Simulation summary

Task: estimate the r2SCAN+D3(BJ) result for I substituting for S (site 3 of 4) in a sheet of Mo3S4Se2 (1 in 12) (remark: doubtful).
Answer: electron affinity χ 3.95 eV

Task: estimate the HSE result for a neutral H interstitial in 4H-ZnS (P63mc) (32-atom cell).
Answer: calculated maximum gap around the Fermi energy 1.797 eV, calculated E_gap (HOMO-LUMO) 1.088 eV, total spin moment ms of the cell 1 μB and maximum local spin moment 0.245 μB
Experiment gives undoped ZnS (4H, P63mc) a band gap of 3.85 eV.

Q: What does r²SCAN give for the (110) face of zinc blende SiC (6.2 Å thick hydrogen-passivated film)?
A: The VBM depth below vacuum is 5.35 eV.

Task: estimate the r²SCAN result for the (001) surface of TiO2-II (Pbcn) (7.3 Å film).
Answer: electron affinity χ 4.46 eV
As measured, TiO2 (rutile, P42/mnm) has an electron affinity of 3.9 eV (approximate).

Task: estimate the GGA-PBEsol result for a thin (0001)-oriented layer of Ru (≈8-Å-thick layer).
Answer: workfunction 5.13 eV

Q: What does DFT-LDA give for the (001) surface of Ti2MoSi6 (C222) (13.0 Å film)?
A: The electronic DOS in a window of about ±0.2 eV centered on the Fermi energy is 0.611 states/eV per atom.

Q: What does DFT-LDA give for the (0001) face of dhcp Al (film thickness 11.8 Å)?
A: The E_surf is 0.98 J/m2.
Measurements on Al (fcc, Fm-3m) find a mean surface energy of 1.169 J/m² (polycrystal, ultrasonic measurement).

Q: What does GGA-PBEsol give for the (311) face of CaF2-type Al2Pt (film thickness 10.7 Å)?
A: The E_surf is 1.88 J/m2.

Task: estimate the GGA-PBEsol result for ordered Mg0.75Cd0.25 (Pm-3m).
Answer: cell volume per atom 21.3 Å3/atom

Task: estimate the HSE result for a (001) film of InCl (about 9 Å thick, with Li for the outermost In).
Answer: electron affinity χ 3.14 eV

Q: What does GGA-PBE give for the (010) face of PtRu2 (Immm) (film thickness 5.7 Å)?
A: The electronic DOS in a window of about ±0.2 eV centered on the Fermi energy is 1.469 states/eV per atom.

Task: estimate the PBE0 result for the (010) surface of In3Ga2P3As2 (Imm2) (4.0 Å film).
Answer: calculated electronic band gap 2.85 eV

Task: estimate the DFT-LDA result for the neutral V_As defect (site 1 of 5) in Al6PAs5 (P3m1) (36 atoms/cell) (remark: doubtful).
Answer: total spin moment ms of the cell 0.250 μB and maximum local spin moment 0.018 μB

Q: What does r²SCAN give for the (010) face of Al2O3 (Pnnm) (film thickness 9.7 Å)?
A: The VBM depth below vacuum is 7.82 eV.

Q: What does PET-OMat-S (machine-learned potential) give for the (110) face of Mn (Fm-3m) (film thickness 12.4 Å)?
A: The E_surf is 2.77 J/m2.

Task: estimate the GGA-PBE result for the (100) face of ordered RuP0.5Sb0.5 (Pmn2_1) (film thickness 4.7 Å).
Answer: calculated electronic band gap 0.00 eV

Q: What does GGA-PBE give for the (11-20) face of 2H-AlP (film thickness 11.7 Å)?
A: The electron affinity χ is 3.89 eV.

Q: What does DFT-LDA give for In10Al2AsPSb10 (P1)?
A: The cell volume per atom is 31.5 Å3/atom.

Q: What does GGA-PBE give for ordered Al0.25Ga0.75Sb (P-43m)?
A: The a is 6.211 angstrom, the mass per unit volume is 5.013 g/cc, the average nearest-neighbour interatomic distance is 2.689 angstrom and the mean nearest-neighbour (NN) distance of aluminum for a coordination number of 4 is 2.689 angstrom.

Q: What does r²SCAN give for the (001) surface of MnP-type PdSi (Pnma) (9.1 Å film)?
A: The calculated electronic band gap is 0.00 eV.
Experiment gives bulk PdSi (B31, Pnma) a band gap of 0 eV (a metal, no gap).

Task: estimate the PBE+D2 result for 1T-TiTe2.
Answer: electronic DOS in a window of about ±0.2 eV centered on the Fermi energy 0.465 states/eV per atom and mean carrier speed at the Fermi energy 4.653 10⁵ m/s

Q: What does SevenNet-0 (machine-learned potential) give for PdNiGeSi (Pmc21)?
A: The incompressibility is 151 GPa.

Q: What does r²SCAN give for the (001) face of C49 TiSi2 (Cmcm) (film thickness 8.8 Å)?
A: The electronic DOS in a window of about ±0.2 eV centered on the Fermi energy is 0.303 states/eV per atom.

Task: estimate the PET-OMat-S (machine-learned potential) result for the (10-10) face of Ti3CN2 (P-3m1) (film thickness 10.5 Å).
Answer: E_surf 3.00 J/m2

Q: What does PET-OMat-S+D3(BJ) (machine-learned potential) give for a sheet of In3Ga3Se2Te4 (Cm) (1 layer)?
A: The E_form is -0.27 eV/atom.

Task: estimate the GGA-PBE result for the C_N defect in Th3P4-type Hf3N4 (1/16 substitution) (remark: doubtful: it includes the strain energy of another functional's geometry).
Answer: substitutional energy 3.32 eV

Q: What does GGA-PBE give for Li2Zn (Cm)?
A: The a is 4.898 angstrom, the cell parameter along the b axis is 2.828 angstrom and the c is 7.328 angstrom.

Q: What does PBE0@PBE give for Mg3ZnS4 (Pm-3m)?
A: The calculated maximum gap around the Fermi energy is 1.687 eV and the calculated E_gap (HOMO-LUMO) is 1.687 eV.

Q: What does WC give for the (10-10) face of wurtzite CdSe (P6_3mc) (film thickness 7.6 Å)?
A: The electron affinity χ is 4.42 eV.
When CdSe (P63mc) is measured, the electron affinity is 4.95 eV (approximate value).

Q: What does r²SCAN give for the Ti_Zr defect (site 2 of 2) in Ta2Zr3C5 (C2/m) (1/9 substitution)?
A: The a is 5.605 angstrom, the cell parameter along the b axis is 3.237 angstrom, the c is 13.40 angstrom, the average bond length at the dopant site (6 nearest neighbors) is 2.273 angstrom and the relative variation of the volume per atom is -1.368 %.

Task: estimate the AM05 result for the Au_Zn defect in ZnCu2SiSe4 (I-4) (1/4 substitution) (remark: doubtful: it includes the strain energy of another functional's geometry).
Answer: substitutional energy 1.61 eV

Q: What does PET-OMat-S (machine-learned potential) give for the neutral V_Cd defect in ordered CdSe0.75S0.25 (P-43m) (32-atom cell, chemical potentials of the pure elements)?
A: The formation energy E_f is 3.39 eV.